Calculated properties

Formula, Symmetry, Case, Method, Result, observed
Li2VNbO6, P4/m, -, r²SCAN, volumetric mass density 4.051 g/cm^3; average nearest-neighbor distance 1.968 angstrom; a-axis lattice constant 5.213 angstrom; c-axis lattice parameter 3.827 angstrom; V-site bond length averaged over the 6 nearest neighbours 1.878 angstrom, -
Hf2V3N5, R-3m, -, GGA-PBEsol, volumetric mass density 10.01 g/cm^3; average nearest-neighbor distance 2.115 angstrom; a-axis lattice constant 3.031 angstrom; c-axis lattice parameter 36.29 angstrom; V-site bond length averaged over the 6 nearest neighbours 2.079 angstrom, -
WTiMo2Se8, Pm, -, PBE+D3(BJ), volumetric mass density 7.176 g/cm^3; average nearest-neighbor distance 2.538 angstrom; a-axis lattice constant 5.865 angstrom; b lattice parameter 3.318 angstrom; c-axis lattice parameter 12.67 angstrom; cell angle beta (conventional cell) 97.93 degrees, -
TaNbN2, Pmmn, -, GGA-PBEsol, volumetric mass density 11.99 g/cm^3; average nearest-neighbor distance 2.188 angstrom, -
Ag2AuSn, Pmm2, -, GGA-PBEsol, volumetric mass density 12.09 g/cm^3; average nearest-neighbor distance 2.912 angstrom; a-axis lattice constant 4.797 angstrom; b lattice parameter 5.975 angstrom; c-axis lattice parameter 5.093 angstrom; Au-site bond length averaged over the 12 nearest neighbours 2.953 angstrom, -
Ba2LaRuO6, C2/m, -, r²SCAN, volumetric mass density 6.467 g/cm^3; average nearest-neighbor distance 2.160 angstrom; a-axis lattice constant 10.45 angstrom; b lattice parameter 6.025 angstrom; c-axis lattice parameter 6.097 angstrom; cell angle beta (conventional cell) 125.2 degrees, -
Bi, P63/mmc, -, GGA-PBEsol, volumetric mass density 11.56 g/cm^3; average nearest-neighbor distance 3.470 angstrom; a-axis lattice constant 3.470 angstrom; c-axis lattice parameter 5.759 angstrom; shortest distance between bismuth and a neighbouring atom 3.470 angstrom, Bi (R-3m): density 9.78 g/cm³ (printed as specific gravity)
MoReSe4, Cm, -, PBE+D3(BJ), volumetric mass density 8.457 g/cm^3; average nearest-neighbor distance 2.513 angstrom; a-axis lattice constant 12.93 angstrom; b lattice parameter 3.233 angstrom; c-axis lattice parameter 5.686 angstrom; cell angle beta (conventional cell) 98.78 degrees, -
CuZn2O3, P3m1, "P3m1 ordered phase, 17% dissimilar pairs", GGA-PBE, volumetric mass density 5.497 g/cm^3; average nearest-neighbor distance 1.989 angstrom; a-axis lattice constant 3.262 angstrom; c-axis lattice parameter 15.88 angstrom, -
Zr2N, P4_2/mnm, -, GGA-PBEsol, volumetric mass density 6.914 g/cm^3; average nearest-neighbor distance 2.249 angstrom; a-axis lattice constant 5.368 angstrom; c-axis lattice parameter 3.275 angstrom; Zr-site bond length averaged over the 3 nearest neighbours 2.251 angstrom, -
boron antimonide, I4/mmm, -, GGA-PBE, volumetric mass density 6.980 g/cm^3; average nearest-neighbor distance 2.503 angstrom; a-axis lattice constant 3.550 angstrom; c-axis lattice parameter 5.005 angstrom; B-site bond length averaged over the 6 nearest neighbours 2.508 angstrom, -
rock-salt ZnTe, Fm-3m, -, GGA-PBE, volumetric mass density 6.718 g/cm^3; average nearest-neighbor distance 2.878 angstrom; a-axis lattice constant 5.757 angstrom; Zn-site bond length averaged over the 6 nearest neighbours 2.878 angstrom, "ZnTe (sphalerite, F-43m): density 5645 kg/m³"